Simulation summary

Ba3ZrO5 [C2/c] was studied in r²SCAN, where its E_f equals -3.23 eV atom⁻¹.

Within r²SCAN, tetragonal Ba2Sm2Zn2MnFeO10 [P-4m2, tetragonal] is found to have an E_f of -2.64 eV atom⁻¹.

Within HSE06, NiInO3 [P21/c] is found to have an E_f of -1.28 eV atom⁻¹.

Within r2SCAN+U, monoclinic HfTi3O5 [C2/m, monoclinic] is found to have an E_f of -2.94 eV atom⁻¹.

ScGaSiO5 [P-1] was studied in r²SCAN, where its E_f equals -2.95 eV atom⁻¹.

trigonal SbTe2 [P-3m1, trigonal] was studied in r2SCAN+rVV10, where its E_f equals -0.04 eV atom⁻¹.

Within r2SCAN+rVV10, BiSbS [P3m1] is found to have an E_f of -0.22 eV atom⁻¹.

tetragonal Ti4CoIr [I41md, tetragonal] was studied in r²SCAN, where its E_f equals -0.47 eV atom⁻¹.

trigonal CaIn3Ge4 [P3m1, trigonal] was studied in r²SCAN, where its E_f equals -0.19 eV atom⁻¹.

In experiments on ZnMoO4 (P-1), the formation enthalpy is -1139.7 kJ/mol. Within r²SCAN, hexagonal ZnMoO4 [P63mc, hexagonal] is found to have an E_f of -1.94 eV atom⁻¹.

Within r2SCAN+rVV10, monoclinic Rb4PtC2I2 [C2/m, monoclinic] is found to have an E_f of -0.74 eV atom⁻¹.

Within r2SCAN+U, rhombohedral Mg4VO5 [R-3m, rhombohedral] is found to have an E_f of -2.87 eV atom⁻¹.

Within r²SCAN, BaC8 [Cmmm] (no spin) is found to have an E_f of -0.10 eV atom⁻¹.

anti-Ruddlesden-Popper Ca4Sb2O was studied in r²SCAN, where its E_f equals -1.86 eV atom⁻¹.

Within r²SCAN, Ta2Co3Si [P63/mmc] is found to have an E_f of -0.40 eV atom⁻¹.

When SiO2 (tridymite) is measured, the formation enthalpy is -217.1 kcal/mol, or -3.138 eV/atom. cubic SiO2 [I-43m, cubic] was studied in r²SCAN, where its E_f equals -3.00 eV atom⁻¹.

Within r²SCAN, orthorhombic HfFeSi3 [Amm2, orthorhombic] is found to have an E_f of -0.35 eV atom⁻¹.

Within r²SCAN, cubic Ag3VS4 [P-43m, cubic] is found to have an E_f of -0.47 eV atom⁻¹.

trigonal BaPt5In2 [P-3m1, trigonal] was studied in r²SCAN, where its E_f equals -0.62 eV atom⁻¹.

YMo2N3 [Immm] was studied in r²SCAN, where its E_f equals -0.92 eV atom⁻¹.

Within r2SCAN+rVV10, rhombohedral PbSn7S8 [R3, rhombohedral] is found to have an E_f of -0.49 eV atom⁻¹.

monoclinic Fe2OF4 [P21/c, monoclinic] was studied in r2SCAN+U, where its E_f equals -2.38 eV atom⁻¹.

tetragonal Y2AlO4 [I4/mmm, tetragonal] was studied in r²SCAN, where its E_f equals -3.33 eV atom⁻¹.

tetragonal BaMn2P2 [I4/mmm, tetragonal] was studied in r²SCAN, where its E_f equals -1.05 eV atom⁻¹.

ZrAsF [Pc] was studied in r2SCAN+rVV10, where its E_f equals -2.34 eV atom⁻¹.

Within r2SCAN+rVV10, CuSnP [P-3m1] is found to have an E_f of -0.04 eV atom⁻¹.

Within r²SCAN, CrFeNi2 [P4/mmm] is found to have an E_f of -0.03 eV atom⁻¹.

Within r2SCAN+U+rVV10, triclinic Co2Mo2Te2O13 [P1, triclinic] is found to have an E_f of -1.32 eV atom⁻¹.

SrV2O5 [Cccm] was studied in r2SCAN+U, where its E_f equals -2.73 eV atom⁻¹.

monoclinic ZnRh2SnO6 [Cm, monoclinic] was studied in r2SCAN+rVV10, where its E_f equals -1.36 eV atom⁻¹.

As measured, NbO2 (I41/a) has a formation enthalpy of -795.7 kJ/mol, or -2.749 eV/atom (298 K). α-NbO2 was studied in HSE06, where its E_f equals -2.65 eV atom⁻¹.

cubic Nb3Al3C [Fd-3m, cubic] was studied in r²SCAN, where its E_f equals -0.51 eV atom⁻¹.